DFT results

With r²SCAN+rVV10, we obtain for AgBa2Sb (Fm-3m, No. 225) (T = 300 K) a cutoff frequency for 50% of the phonon heat transport in 100 nm grains of 48 1/cm and a cutoff frequency for 90% of the phonon heat transport in 100 nm grains of 79 1/cm.
With r²SCAN+rVV10, we obtain for RhTeCl (C2/m, No. 12) (T = 300 K) a cutoff frequency for 50% of the phonon heat transport in 100 nm grains of 63 1/cm and a cutoff frequency for 90% of the phonon heat transport in 100 nm grains of 111 1/cm.
With r²SCAN+rVV10, we obtain for YAsS3 (Ama2, No. 40) (T = 300 K) a cutoff frequency for 50% of the phonon heat transport in 100 nm grains of 46 1/cm and a cutoff frequency for 90% of the phonon heat transport in 100 nm grains of 160 1/cm.
Calculations on LaAu2(SO4)4 (C2/m) (at 300 K) with r2SCAN yield a cutoff frequency for 50% of the phonon heat transport in 100 nm grains of 47 1/cm and a cutoff frequency for 90% of the phonon heat transport in 100 nm grains of 215 1/cm.
With r²SCAN+U, we obtain for CrVP2O8F2 (P-1, No. 2) (T = 300 K) a cutoff frequency for 50% of the phonon heat transport in 100 nm grains of 102 1/cm and a cutoff frequency for 90% of the phonon heat transport in 100 nm grains of 337 1/cm.
Calculations on In3BiSr2O8 (R3m, No. 160) (T = 300 K) with r2SCAN yield a cutoff frequency for 50% of the phonon heat transport in 100 nm grains of 51 1/cm and a cutoff frequency for 90% of the phonon heat transport in 100 nm grains of 159 1/cm.
With r2SCAN, we obtain for YHSe (P-6m2, No. 187) (T = 600 K) a cutoff frequency for 50% of the phonon heat transport in 100 nm grains of 119 1/cm and a cutoff frequency for 90% of the phonon heat transport in 100 nm grains of 167 1/cm.
Calculations on walstromite (Ca2BaSi3O9) (T = 300 K) with r2SCAN yield a cutoff frequency for 50% of the phonon heat transport in 100 nm grains of 67 1/cm and a cutoff frequency for 90% of the phonon heat transport in 100 nm grains of 224 1/cm.
Calculations on MnSr3N3 (Cmcm, No. 63) (T = 300 K) with r2SCAN yield a cutoff frequency for 50% of the phonon heat transport in 100 nm grains of 75 1/cm and a cutoff frequency for 90% of the phonon heat transport in 100 nm grains of 221 1/cm.
Calculations on TiBaTeO6 (P-31c, No. 163) (T = 300 K) with r2SCAN yield a cutoff frequency for 50% of the phonon heat transport in 100 nm grains of 69 1/cm and a cutoff frequency for 90% of the phonon heat transport in 100 nm grains of 235 1/cm.
Calculations on Hf3CrSe8 (R-3m, No. 166) (T = 300 K) with r²SCAN+rVV10 yield a cutoff frequency for 50% of the phonon heat transport in 100 nm grains of 38 1/cm and a cutoff frequency for 90% of the phonon heat transport in 100 nm grains of 79 1/cm.
With r2SCAN, we obtain for La5B4N9 (Pbcm, No. 57) (T = 300 K) a cutoff frequency for 50% of the phonon heat transport in 100 nm grains of 54 1/cm and a cutoff frequency for 90% of the phonon heat transport in 100 nm grains of 184 1/cm.
Calculations on Cd2SnSiP4 (I-4) (at 600 K) with r2SCAN yield a cutoff frequency for 50% of the phonon heat transport in 100 nm grains of 47 1/cm and a cutoff frequency for 90% of the phonon heat transport in 100 nm grains of 97 1/cm.
With r2SCAN, we obtain for HfCuTlSe3 (Cmcm, No. 63) (T = 300 K) a cutoff frequency for 50% of the phonon heat transport in 100 nm grains of 62 1/cm and a cutoff frequency for 90% of the phonon heat transport in 100 nm grains of 130 1/cm.
With r²SCAN+U, we obtain for Co2O3H3Br (C2/m, No. 12) (T = 300 K) a cutoff frequency for 50% of the phonon heat transport in 100 nm grains of 65 1/cm and a cutoff frequency for 90% of the phonon heat transport in 100 nm grains of 140 1/cm.
With r2SCAN, we obtain for Zn2La2SbAsO2 (P4mm, No. 99) (T = 600 K) a cutoff frequency for 50% of the phonon heat transport in 100 nm grains of 63 1/cm and a cutoff frequency for 90% of the phonon heat transport in 100 nm grains of 338 1/cm.
With r²SCAN+rVV10, we obtain for MgSb2S4 (C2/m, No. 12) (T = 600 K) a cutoff frequency for 50% of the phonon heat transport in 100 nm grains of 49 1/cm and a cutoff frequency for 90% of the phonon heat transport in 100 nm grains of 166 1/cm.
With r²SCAN+rVV10, we obtain for AgAlGeSe4 (I-4) (at 300 K) a cutoff frequency for 50% of the phonon heat transport in 100 nm grains of 36 1/cm and a cutoff frequency for 90% of the phonon heat transport in 100 nm grains of 89 1/cm.
Calculations on SnLi2TeO6 (Pnn2, No. 34) (T = 300 K) with r2SCAN yield a cutoff frequency for 50% of the phonon heat transport in 100 nm grains of 67 1/cm and a cutoff frequency for 90% of the phonon heat transport in 100 nm grains of 231 1/cm.
Calculations on AgCuPO4 (I-4) (at 300 K) with r2SCAN yield a cutoff frequency for 50% of the phonon heat transport in 100 nm grains of 60 1/cm and a cutoff frequency for 90% of the phonon heat transport in 100 nm grains of 202 1/cm.
Calculations on InCdSbS (R3m, No. 160) (T = 300 K) with r²SCAN+rVV10 yield a cutoff frequency for 50% of the phonon heat transport in 100 nm grains of 39 1/cm and a cutoff frequency for 90% of the phonon heat transport in 100 nm grains of 82 1/cm.
With r²SCAN+rVV10, we obtain for Sr2CuCl6 (P21/c) (at 300 K) a cutoff frequency for 50% of the phonon heat transport in 100 nm grains of 36 1/cm and a cutoff frequency for 90% of the phonon heat transport in 100 nm grains of 111 1/cm.
With r²SCAN+rVV10, we obtain for TeSe2 (C2, No. 5) (T = 600 K) a cutoff frequency for 50% of the phonon heat transport in 100 nm grains of 38 1/cm and a cutoff frequency for 90% of the phonon heat transport in 100 nm grains of 86 1/cm.
Calculations on Al4InSb5 (Imm2, No. 44) (T = 600 K) with r²SCAN+rVV10 yield a cutoff frequency for 50% of the phonon heat transport in 100 nm grains of 62 1/cm and a cutoff frequency for 90% of the phonon heat transport in 100 nm grains of 115 1/cm.
Calculations on ZnK2P2O7 (P42/mnm, No. 136) (T = 300 K) with r2SCAN yield a cutoff frequency for 50% of the phonon heat transport in 100 nm grains of 48 1/cm and a cutoff frequency for 90% of the phonon heat transport in 100 nm grains of 212 1/cm.
With r2SCAN, we obtain for SmLiP4O12 (C2/c, No. 15) (T = 300 K) a cutoff frequency for 50% of the phonon heat transport in 100 nm grains of 62 1/cm and a cutoff frequency for 90% of the phonon heat transport in 100 nm grains of 288 1/cm.
With r2SCAN, we obtain for TbNaO2 (I41/amd, No. 141) (T = 300 K) a cutoff frequency for 50% of the phonon heat transport in 100 nm grains of 109 1/cm and a cutoff frequency for 90% of the phonon heat transport in 100 nm grains of 318 1/cm.
With r²SCAN+U, we obtain for RuSnCrO6 (P42nm, No. 102) (T = 600 K) a cutoff frequency for 50% of the phonon heat transport in 100 nm grains of 104 1/cm and a cutoff frequency for 90% of the phonon heat transport in 100 nm grains of 255 1/cm.
With r2SCAN, we obtain for YAlCO (P63mc) (at 600 K) a cutoff frequency for 50% of the phonon heat transport in 100 nm grains of 130 1/cm and a cutoff frequency for 90% of the phonon heat transport in 100 nm grains of 313 1/cm.
Calculations on Y2CBr2 (R-3m) (at 300 K) with r²SCAN+rVV10 yield a cutoff frequency for 50% of the phonon heat transport in 100 nm grains of 77 1/cm and a cutoff frequency for 90% of the phonon heat transport in 100 nm grains of 177 1/cm.
Calculations on Gd6WO12 (R-3) (at 600 K) with r2SCAN yield a cutoff frequency for 50% of the phonon heat transport in 100 nm grains of 57 1/cm and a cutoff frequency for 90% of the phonon heat transport in 100 nm grains of 284 1/cm.
Calculations on WMo3Te4S4 (P-6m2) (at 300 K) with r²SCAN+rVV10 yield a cutoff frequency for 50% of the phonon heat transport in 100 nm grains of 93 1/cm and a cutoff frequency for 90% of the phonon heat transport in 100 nm grains of 145 1/cm.